Crystal & System & Functional & Remark & Result \\
\hline
α-cristobalite SiO2(101) with 4.9 single silanols per nm² & etch step (*CH2)(*O)2SiF + H(g) → (*O)2SiF• + *CH3 (H• breaking the Si-C back bond, from the C side; CH2 in place of one of the site's O neighbours), 1.63 nm² cell & HSE06-D3(BJ)//r²SCAN+rVV10 & not checked against measurements; the product probably lies well above its usual form & reaction energy (from the separated reactants to the product) 0.18 eV \\
Al(NMe2)3 adsorbed on a free monolayer of MoS2 & coverage 0.72 × 10¹⁴ cm⁻², molecular state & r²SCAN+rVV10 & not checked against measurements; counts from the monomer, though the vapour can be largely dimers & adsorption energy (negative if bound) -0.78 eV \\